We ran r2SCAN+rVV10 on Rb3LaAc2Se6 (space group C2/m, no. 12) and found that its electrons per atom (filled shells, Ac 5f) is 0.5, its band centre from the valence band top (filled shells, Ac 5f) is -1.78 eV, its electrons per atom (filled shells, Se 4p) is 4.8 and its band centre from the valence band top (filled shells, Se 4p) is -0.91 eV. When Zn4B6O12S (space group I-43m, no. 217) is calculated with r2SCAN, the elastic constant (C11) is 297 GPa, the elastic constant (C12) is 139 GPa and the elastic constant (C44) is 99.3 GPa.